Simulation summary

Formula	Space group	Method	Enthalpy of formation [eV per atom]
CsRbCdPb	P21/m	DFT-r2SCAN	-0.27
Cs2Sb2B2O7	P-3m1	DFT-r2SCAN	-2.01
MnNbS4	P2/m	r2SCAN+rVV10	-0.95
RbAuSiS3	C2/m	r2SCAN+rVV10	-0.89
CaCu2SiS4	I-42m	DFT-r2SCAN	-1.00
EuMn2Sb2	P-3m1	r2SCAN+rVV10	-0.66
Ba3Ag	Immm	DFT-r2SCAN	-0.09
Mn4NiPt5	Pmmm	DFT-r2SCAN	-0.63
TiMn2AlC2	P63/mmc	DFT-r2SCAN	-0.46
Hf2NbRh	P4/mmm	DFT-r2SCAN	-0.46
HfZrTiNi3PdAs4	Pm	DFT-r2SCAN	-0.80
Li2LaTbO2Se2	P4mm	DFT-r2SCAN	-2.67